Computed values

At the vdW-DF-cx level, the (10-10) surface of HfZr [R-3m] (6.4 Å film) shows a vacuum work function of 3.8 eV.

At the r2SCAN meta-GGA level, the (100) surface of ZrTi2N3 [C2/m] (13.0 Å film) shows a vacuum work function of 2.3 eV.

According to PW91, an ultrathin sheet of 1T-CrTe2 (1 monolayer) has a vacuum work function of 5.2 eV.

According to DFT (PBEsol), full-Heusler NbFe2Al(110) (10.5 Å thin film) (remark: doubtful) has a vacuum work function of 4.6 eV.

According to DFT (PBEsol), the (100) surface of MnP-type CrP [Pnma] (5.3 Å film) (remark: doubtful) has a vacuum work function of 5.1 eV.

According to DFT-LDA, the (100) surface of Pd2Ni5 [C2/m] (12.0 Å film) has a vacuum work function of 4.8 eV.

According to DFT (PBEsol), a thin (001)-oriented layer of ScAg2 (≈14 Å thick, Ag → Au substitution at the outermost Ag sites) has a vacuum work function of 4.9 eV.

At the DFT-LDA level, a thin (001)-oriented layer of PdAu2 (ca. 12 Å thick) shows a vacuum work function of 5.7 eV.